Computed values

At the r2SCAN+D3(BJ) level, monoclinic AsNS2F6 (C2/m) (at 4 GPa) shows a mean atomic volume of 13.2 Å3/atom. At the r2SCAN+D3(BJ) level, monoclinic C14H8S2 (P2_1/c) (at 2 GPa) shows an average electron effective mass of 1.64 m_e. According to BLYP, tetragonal LiAuAl2Se4 (I-42m) has an average electron effective mass of 0.19 m_e. At the rVV10 level, tetragonal NbCo2Fe (P4/mmm) (remark: not the ground state) shows a uniaxial magnetocrystalline anisotropy constant Ku (positive for easy axis) of 0.108 MJ/m³, an orbital part of the moment on the most strongly magnetic element of 0.064 Bohr magnetons, a ν_VRH of 0.332, a longitudinal acoustic velocity (polycrystalline average) of 5.826 km s⁻¹, a transverse acoustic velocity vT in polycrystalline form of 2.923 km s⁻¹ and a θD from elastic constants of 414.2 K.